Simulation summary

cubic CaTiO3 (Pm-3m)
functional: PBE0
calculated bandgap energy: 4.16 eV
experimental value: CaTiO3 (Pnma): band gap = 3.5 eV (powder)

Ni3Ga4 (C2/m), [010]–[100] shear strain: +4.5%
functional: DFT (LDA)
density of electronic states g(E) within roughly 0.2 eV on either side of the Fermi level: 0.458 states/eV per atom

Fe3Pt2Co3 (P-4m2), ε_biax = +1% in the (001) plane
functional: DFT-PBE
cell parameter a: 3.714 Å
c-axis length: 7.384 Å
ρ: 11.98 g/cm^3
average nearest-neighbor distance: 2.604 Å
d_min(Pt–first shell): 2.592 Å
maximum distance from Pt to its first-shell neighbors: 2.645 Å

Sn3S2Se4 (R3), P = 0.5 GPa
functional: GW (G₀W₀@PBE)
calculated bandgap energy: 0.98 eV

SnSi3C2Ge2 (Pmm2)
functional: DFT-PBEsol
calculated bandgap energy: 0.00 eV

L12 NbCo3 (Pm-3m), ε_biax = -3% in the (001) plane
functional: PET-OMAD-S (machine-learned potential)
E(ε) − E(0): 24.75 meV/atom
mean in-plane normal stress in the tension-positive convention: -12.51 GPa

normal spinel MgIn2O4, P = 10 GPa
functional: DFT-PBEsol
cell parameter a: 8.772 Å
ρ: 6.257 g/cm^3
average nearest-neighbor distance: 2.022 Å
experimental value: MgIn2O4 (spinel, Fd-3m) at ambient pressure: a = 8.81 Å (inverse spinel)

Sn2PbSi5 (Cmm2)
functional: GFN1-xTB (tight binding)
average volume per atom: 25.6 Å³ per atom